{"formula": "SnGe4SeTe4", "sg": "R3m", "case": "biaxially strained by -1.2% in the (0001) plane", "xc": "rVV10", "orientationally averaged effective hole mass (harmonic average) [m_0]": 0.241, "strain energy [meV atom⁻¹]": 2.020, "avg. in-plane stress (+ = tension) [GPa]": -0.926}
{"formula": "DyCo4C4", "sg": "P4_2/n", "xc": "PBE", "formation enthalpy [eV atom⁻¹]": 0.08}
{"formula": "As2O2BrI", "sg": "P4mm", "xc": "B3LYP", "calculated energy gap [eV]": 1.42}
{"formula": "Ga6AlP2As5", "sg": "Cm", "xc": "GFN1-xTB (tight binding)", "V/N [Å^3/atom]": 23.2}
{"formula": "Sr3ZrMn2O9", "sg": "P6_3/mmc", "xc": "PBE+U", "maximum local spin moment [μ_B]": 2.990}
{"formula": "L12 Ni3Pt", "case": "biaxially strained by +0.75% in the (001) plane", "xc": "PBE", "DOS near E_F (about ±0.2 eV) [states/eV per atom]": 1.641, "mean Fermi velocity ⟨v_F⟩ [10⁵ m/s]": 2.497, "near-E_F spin polarization [%]": -67.99, "maximum local spin moment [μ_B]": 0.728, "strain energy [meV atom⁻¹]": 1.026, "avg. in-plane stress (+ = tension) [GPa]": 1.867}
{"formula": "Ti2SiGe", "sg": "Pmma", "case": "+4.5% biaxial strain in the (100) plane", "xc": "LDA", "DOS near E_F (about ±0.2 eV) [states/eV per atom]": 0.401, "strain energy [meV atom⁻¹]": 25.44, "avg. in-plane stress (+ = tension) [GPa]": 5.757}
{"formula": "trizinc diphosphide", "sg": "Pn-3m", "xc": "SCAN", "DOS near E_F (about ±0.2 eV) [states/eV per atom]": 0.083}
{"formula": "WMoTe4", "case": "nanosheet", "xc": "MACE-MPA-0 (machine-learned potential)", "remark": "without LO-TO splitting", "highest optical phonon frequency at Γ [cm^-1]": 252}
{"formula": "SnGe9", "sg": "Imm2", "xc": "MACE-MPA-0 (machine-learned potential)", "elastic Debye temperature θ_D [K]": 297.5}
{"formula": "HfPbGeSiO8", "sg": "P-1", "xc": "PET-MAD-S 1.6 (machine-learned potential)", "compression modulus [GPa]": 221}
{"formula": "SiGe5N8", "sg": "R-3m", "case": "+4.5% shear strain between [11-20] and [1-100]", "xc": "MACE-MPA-0 (machine-learned potential)", "strain energy [meV atom⁻¹]": 10.98, "shear stress σ_s [GPa]": 7.904}
{"formula": "K2PbBr6", "sg": "P4/mnc", "xc": "r2SCAN", "remark": "doubtful", "orientationally averaged effective hole mass (harmonic average) [m_0]": 1.321}
{"formula": "Fe2PtNi", "sg": "Pmmm", "xc": "PW91", "net spin moment [μB per atom]": 1.64}
{"formula": "LaPIn2O6", "sg": "P-3m1", "xc": "WC", "orientationally averaged effective hole mass (harmonic average) [m_0]": 2.719}
{"formula": "vacancy-ordered layered perovskite caesium bismuth bromide", "case": "+3% strain applied along the [1-100] axis", "xc": "PBE+D4", "orientationally averaged effective hole mass (harmonic average) [m_0]": 1.110}
{"formula": "PtLiSi", "sg": "F-43m", "case": "biaxially strained by +1% in the (001) plane", "xc": "MACE-MPA-0 (machine-learned potential)", "V/N [Å^3/atom]": 15.7}
{"formula": "TiCu3Al8", "sg": "C222", "xc": "EAM (force field)", "remark": "doubtful: it relaxed to a cell whose proportions differ from the given one's by over 8%", "softest optical mode frequency at q = 0 (negative if unstable) [cm^-1]": -60.56}
{"formula": "In5AlAs6", "sg": "P-4m2", "case": "P = 6 GPa", "xc": "r2SCAN", "electron effective mass m* [m_0]": 0.06}
{"formula": "tetragonal lead(II) titanate", "case": "biaxially strained by -0.5% in the (001) plane", "xc": "PBE", "ε(0)": 31.6, "lab value": "unstrained PbTiO3 (tetragonal perovskite, P4mm): static permittivity = 200 (298 K)"}
{"formula": "LiMgH2", "sg": "P4/mmm", "case": "P = 10 GPa", "xc": "r2SCAN+D3(BJ)", "DOS near E_F (about ±0.2 eV) [states/eV per atom]": 0.183, "mean Fermi velocity ⟨v_F⟩ [10⁵ m/s]": 6.918, "arithmetic mean of the Voigt and Reuss shear moduli [GPa]": 27.82, "Young's modulus (Voigt–Reuss–Hill average) [GPa]": 73.54, "elastic stiffness c11 [GPa]": 154.1, "elastic stiffness c12 [GPa]": 46.14}
{"formula": "TiIr3O8", "sg": "P2/m", "xc": "LDA", "lattice parameter a [angstrom]": 4.476, "cell parameter along the b axis [angstrom]": 3.108, "cell length c [angstrom]": 8.973, "mass density [g/cm^3]": 10.01, "average nearest-neighbor distance [angstrom]": 1.949, "β (conventional cell) [deg]": 90.01}
{"formula": "AlGaAs2", "sg": "Pmn2_1", "xc": "SevenNet-l3i5 (machine-learned potential)", "V/N [Å^3/atom]": 23.7}
{"formula": "PbSi4C3Ge2", "sg": "I-4m2", "xc": "SCAN", "V/N [Å^3/atom]": 15.6}
{"formula": "SbBN2", "sg": "P3m1", "xc": "optB88-vdW", "remark": "doubtful: it includes the strain energy of another functional's geometry", "formation enthalpy [eV atom⁻¹]": 0.36}
{"formula": "Ba2TiMnO6", "sg": "P4/mmm", "xc": "SevenNet-l3i5 (machine-learned potential)", "remark": "not the ground state", "softest optical mode frequency at q = 0 (negative if unstable) [cm^-1]": -194.5}
{"formula": "BiSbI6", "case": "nanosheet, uniaxial strain ε_xx = -1%, x ∥ shortest lattice vector", "xc": "LDA", "electron affinity (EA) [eV]": 3.87}
{"formula": "hexagonal ferrous telluride", "sg": "P6_3/mmc", "case": "relaxed from P63/mmc", "xc": "SevenNet-0 (machine-learned potential)", "formation enthalpy [eV atom⁻¹]": -0.02}
{"formula": "Pb3HfTi2O9", "sg": "Cmmm", "xc": "LDA", "longest Hf bond length in the first coordination shell [angstrom]": 2.052}
{"formula": "MgIn2GeO6", "sg": "P-6m2", "case": "P = 16 GPa", "xc": "MACE-MPA-0 (machine-learned potential)", "V/N [Å^3/atom]": 11.2}
{"formula": "scheelite calcium wolframate", "xc": "PBEsol", "mass density [g/cm^3]": 6.229, "average nearest-neighbor distance [angstrom]": 1.897, "lattice parameter a [angstrom]": 5.223, "cell length c [angstrom]": 11.25, "W-site bond length averaged over the 4 nearest neighbours [angstrom]": 1.793, "lab value": "density = 6.1 g/cm³ (scheelite, specific gravity), a = 5.243, c = 11.374 Å (scheelite)"}
{"formula": "NaAg2PS4", "sg": "P-42c", "xc": "PBE+D4", "V/N [Å^3/atom]": 22.2}